DFT results

Calculations on Sc7 Te1 (0 0 1) [No. 63] (terminated by half a plane of ScTe, with Sc beneath) with r2SCAN yield a displacement of surface scandium atoms away from the middle of the slab of -0.45 Å and a displacement of surface tellurium atoms away from the middle of the slab of 0.03 Å.
Calculations on YRhGa [Pnma] with r2SCAN yield a cell volume per atom of 18.8 Å3/atom.
Calculations on Ba2 Sb2 Sr1 (1 0 0) [No. 14] (Sr-terminated, with Sb beneath) with r2SCAN+rVV10 yield an offset of occupied surface levels above the VB edge of 0.16 eV and a mean in-plane tensile surface stress of 0.3 N/m.
Calculations on the (001) surface of BaZrO3 [Imma] (ending in half a plane of O over BaZrO) with r2SCAN yield a γ_surf of 1.37 J m-2.
Calculations on O_Cl in α-BeCl2 [No. 72] with HSE06 yield a trap level Et − Ev (0/+) of 1.37 eV, a trap depth Ec − Et (0/+) of 6.48 eV, a trap level Et − Ev (−/0) of 2.56 eV and a trap depth Ec − Et (−/0) of 5.29 eV.
Calculations on S_O in α-B6O (in the growth that favours it most) with r2SCAN with HSE06 band edges yield a formation energy with the Fermi level at midgap of 1.27 eV.
With r2SCAN with HSE06 band edges, we obtain for As_Se in B1 Cu1 Se2 [No. 33] (site 4a at 0.11 0.14 0.61) a no. of unpaired e⁻ (charge 0) of 1 and a no. of unpaired e⁻ (charge -1) of 0.00.
Calculations on C1 Mn2 Si2 Y2 (0 0 1) [No. 12] (Si-terminated, with Y beneath) with r2SCAN yield a mean in-plane tensile surface stress of 1.9 N/m.
With HSE06, we obtain for Na2 O7 Si2 Zn2 (1 0 0) [No. 40] (terminated by half a plane of Na, with O beneath, from the bulk band edges) an electron affinity of 1.54 eV.
Calculations on Va_V in O8 Sn1 Sr1 V2 [No. 15] with r2SCAN with HSE06 band edges yield a no. of unpaired e⁻ (charge +3) of 0.00, a no. of unpaired e⁻ (charge +2) of 1, a no. of unpaired e⁻ (charge +1) of 0.00, a no. of unpaired e⁻ (charge 0) of 1, a no. of unpaired e⁻ (charge -1) of 0.00 and a no. of unpaired e⁻ (charge -2) of 1.
With r2SCAN+U, we obtain for Cu1 Fe1 O6 Y2 (1 1 -3) [No. 14] (O-terminated, with 3 O beneath) a sphere-integrated magnetic moment of the topmost copper atoms of 0.10 Bohr magnetons and a sphere-integrated magnetic moment of the topmost iron atoms of 3.65 Bohr magnetons.
With r2SCAN, we obtain for a random alloy of Zr2Si0.75Co0.25 [No. 140] an average nearest-neighbor distance d(Zr–Si) of 2.82 Å, an average nearest-neighbor distance d(Zr–Co) of 2.79 Å, an average NN distance d(Si–Si) of 2.70 Å, an average nearest-neighbor distance d(Si–Co) of 2.64 Å and an average NN distance d(Co–Co) of 2.56 Å.
Calculations on Cd1 F7 Rb1 Zr1 (0 1 0) [No. 63] (terminated by half a plane of Rb, with F beneath) with r2SCAN yield a γ_surf of 0.33 J m-2.
With r2SCAN, we obtain for the (001) surface of Lu2ZnO4 [C2/m] (ending in O over Lu) a γ_surf of 0.94 J m-2.
Calculations on S1 Se1 Zn2 (01-12) [No. 156] (terminated by half a plane of Zn, with S beneath, from the bulk band edges) with r2SCAN yield an IP of 5.98 eV.
Calculations on A-site-ordered spinel CuInCr4Se8 with r2SCAN yield a net magnetization of 0.86 Bohr magnetons per atom.